First-principles data

Task: estimate the DD-PBE0 on HSE06 geometries result for S at the O position paired with S at the O position in monoclinic HfO<sub>2</sub> (charge -1, spin 1/2, on the O site with 3 Hf at a mean 2.08 Å and the O site with 3 Hf at a mean 2.08 Å, about C1 symmetry, nucleus: Hf with 7 O at 2.07 to 2.29 Å, 3.09 Å from the atom with the most spin) (remark: hardly checked against measurements for such a metal; the orbital term is left out, and may be large; the isotropic part lacks core polarization).
Answer: A<sub>iso</sub>(¹⁷⁷Hf) -11.6 MHz and axial part (A∥ − A<sub>iso</sub>)/2 of the ¹⁷⁷Hf hyperfine tensor 6.10 MHz